Simulation summary

| Crystal | Symmetry | System | Theory | Remark | Result | experiment |
|---|---|---|---|---|---|---|
| Ag$_{2}$Cd$_{2}$I$_{5}$Cl | Cm, No. 8 | - | PBEsol | - | ρ$_{calc}$ 5.415 g/cm^3; average nearest-neighbor distance 2.719 Å; cell length a 18.20 Å; b 4.321 Å; unit-cell edge length c 8.934 Å; ∠(a, c) of the conventional cell 104.2 degrees | - |
| ScCN2F | Cmcm | - | r²SCAN | - | hole effective mass (harmonic mean over directions) 0.798 m0 | - |
| Pd-Al-Sn compound Pd$_{2}$Al$_{3}$Sn | Pn$\bar{3}$m, No. 224 | - | r²SCAN | - | ρ$_{calc}$ 6.210 g/cm^3; average nearest-neighbor distance 2.616 Å; cell length a 6.042 Å; average bond length from Al to its 4 closest atoms 2.616 Å; average bond length from Sn to its 4 closest atoms 2.616 Å | - |
| RbTlIn2Cl4 | P2/m | - | PBEsol | - | lowest zone-centre optic mode frequency (negative when imaginary) -38.86 cm-1; mean electronic dielectric constant ε$_{∞}$ 4.301; zero-frequency electronic refractive index (directional average) 2.074 | - |
| Ga7N3As4 | R3 | - | optB88-vdW | doubtful: it includes the strain energy of another functional's geometry | formation energy -0.25 eV/atom | - |
| cesium potassium tantalum oxide (CsKTa$_{2}$O$_{6}$) | Fm$\bar{3}$m, No. 225 | - | HSE06 | - | mean atomic volume 13.2 Å³ per atom | - |
| Hf-Sn-Bi compound Hf$_{2}$SnBi$_{3}$ | P$\bar{4}$m2, No. 115 | - | HSE06 | - | mean atomic volume 25.6 Å³ per atom | - |
| NaGeCl$_{3}$ | R3c, No. 161 | +0.75% biaxial strain in the (0001) plane | GAM | - | E$_{strained}$ − E$_{unstrained}$ -0.045 meV/atom; average in-plane normal stress (+ tensile, − compressive) 0.121 GPa | - |
| Ga$_{5}$P$_{2}$As$_{2}$Sb | Imm2, No. 44 | on the lattice of In5P2As2Sb | PBEsol | - | calculated bandgap energy 0.00 eV | - |
| Sr2CuO2Cl | R-3m | - | PBEsol | - | compression modulus 56 GPa | - |
| BaSr$_{3}$SbBr$_{5}$ | Imm2, No. 44 | -2.4% biaxial strain in the (010) plane | r²SCAN | - | E$_{strained}$ − E$_{unstrained}$ 7.474 meV/atom; average in-plane normal stress (+ tensile, − compressive) -1.362 GPa | - |
| magnesium gallium hafnium oxide (MgGa$_{2}$HfO$_{6}$) | R3, No. 146 | +1.2% uniaxial strain along [11-20] | r²SCANh+SOC | - | calculated bandgap energy 5.22 eV | - |
| manganese sulfide (MnS$_{2}$) | R$\bar{3}$m, No. 166 | - | r²SCAN+rVV10 | - | largest atomic spin magnetic moment 3.109 μB | MnS2 (pyrite, Pa-3): ordered moment = 5 μB (for Mn) |
| cesium tantalum oxide (CsTaO$_{3}$) | Cmmm, No. 65 | - | HSE03 | - | calculated bandgap energy 3.14 eV | - |
| ScGe2 | Cmcm | +3.6% uniaxial strain along [001] | LDA | without LO-TO splitting | highest phonon wavenumber at q = 0 (without LO–TO splitting) 273 cm-1 | - |
| Ge2Sn5Si | Cmm2 | - | GFN1-xTB (tight binding) | doubtful: it relaxed to a cell whose proportions differ from the given one's by over 8% | mean atomic volume 30.2 Å³ per atom | - |
| calcium zirconium nitride (CaZrN$_{2}$) | R$\bar{3}$m, No. 166 | - | PBEsol | - | mean atomic volume 13.0 Å³ per atom | - |
| strontium barium lead sulfide (Sr$_{2}$BaPbS$_{4}$) | P2/m, No. 10 | - | PBEsol | without LO-TO splitting | highest phonon wavenumber at q = 0 (without LO–TO splitting) 248 cm-1 | - |
| ordered K$_{0.5}$Li$_{0.5}$O | P6$_{3}$/mmc, No. 194 | - | PBEsol | - | m$_{e}$* 0.54 m0 | - |
| strontium nickel hydride (SrNiH$_{6}$) | R$\bar{3}$m, No. 166 | - | AM05 | - | elastic-constant Debye temperature T$_{D}$ 415.2 K | - |
| Sr-Mg-Ga compound SrMgGa$_{3}$ | I$\bar{4}$m2, No. 119 | - | HSE06 | - | formation energy -0.42 eV/atom | - |
| CuIn | P6/mmm | - | SOGGA | without LO-TO splitting | highest phonon wavenumber at q = 0 (without LO–TO splitting) 226 cm-1 | - |
| Ba$_{3}$Al$_{3}$Ge$_{2}$SbO$_{14}$ | P321, No. 150 | - | r²SCAN | - | m$_{e}$* 0.44 m0 | - |
| ordered Mg$_{0.5}$Cd$_{0.5}$S | P3m1, No. 156 | -3% uniaxial strain along [1-100], other dimensions held | HSE06 | - | calculated minimum direct band gap 2.872 eV | - |
| In5Sb3Te3 | Pmm2 | - | PET-OMat-S (machine-learned potential) | - | formation energy -0.20 eV/atom | - |
| hexagonal diamond Sn | - | -1% biaxial strain in the (0001) plane | r²SCAN | - | lowest zone-centre optic mode frequency (negative when imaginary) 29.01 cm-1 | - |
| palladium selenide (Pd$_{4}$Se) | P$\bar{4}$2$_{1}$c, No. 114 | +3.6% uniaxial strain along [001] | AM05 | - | mean atomic volume 15.4 Å³ per atom | - |
| B$_{3}$N$_{2}$P | I$\bar{4}$m2, No. 119 | - | GAM | - | calculated minimum direct band gap 1.822 eV | - |
| Ta-Rh compound TaRh$_{5}$ | Cmmm, No. 65 | - | LDA | - | DOS within ~0.2 eV of E$_{F}$ 0.826 states/eV per atom | - |
| Cd2Hg2SSeTe2 | Amm2 | - | SCAN | - | calculated bandgap energy 0.00 eV | - |
| B1 ZnO | - | +1.5% uniaxial strain along [001], other dimensions held | DD-RSH-CAM | - | calculated minimum direct band gap 4.402 eV | unstrained ZnO (P63mc): band gap = 3.44 eV (0 K) |
| lithium zirconium selenide (Li$_{2}$ZrSe$_{3}$) | C2/m, No. 12 | - | DD-r²SCANH | - | calculated bandgap energy 2.02 eV | - |